DFT results

formula & symmetry & system & method & remark & result \\
\hline
IGZO & No. 10 & In vacancy, cation-ordered structure, In site coordinated by 6 O, average distance 2.19 Å, total magnetic moment 1 μB for q = 0 and 2 μB for q = -1, metastable configuration for q = 0 & HISS & may be a broken-symmetry spin state; one charge is never the lowest (negative U); such values missed their lab check & emission width at 0 K (electron capture at charge 0) 0.53 eV \\
gas-phase dissociation HfCl4(py)⁺ → HfCl3(py)⁺ + Cl & - & py: pyridine & ωB97M-V//ωB97X-D3(BJ) & not checked against measurements & dissociation energy at 0 K 0.84 eV \\
the aqueous reaction HF + Sn(OH)3(OSi(OH)3) → SiF(OH)3 + Sn(OH)4 & - & undissociated molecules at 1 mol/L in pure water, no explicit solvent & r2SCAN-D4/SMD//B3LYP-D4 & checked against only a few measurements; the continuum hydrates HF too weakly & Gibbs energy of reaction at 25 °C -43.3 kJ/mol \\
aqueous process yielding the trigonal-bipyramidal anion [Sn(OH)5]⁻ from the octahedral anion [Sn(OH)5(H2O)]⁻ (singlet reactant and product) & - & reaction balanced with liquid water & r2SCAN-D4/SMD//B3LYP-D4 with no outer waters & not checked against measurements & standard Gibbs energy change at 25 °C 0.2 kJ/mol \\